Crystal, System, Theory, Remark, "Log10 of the equilibrium fractional coverage by the intact molecule, ignoring reactions (250 °C)"
amorphous SiO₂ surface with an OH density of 4.1 nm⁻², "Mo(CO)6 adsorbed on a full inhibitor layer of (dimethylamino)trimethylsilane (bound by SiMe3(NMe2) + H* → SiC3H9* + C2H7N; 2.8 per nm²), less one molecule per cell,, 1.45 nm² cell, gas at 10 Pa", transition-state theory on r2SCAN+rVV10, not checked against measurements; one patch of a glass that a learned potential made; the slab has a lower form; with estimated vibrations, -7.6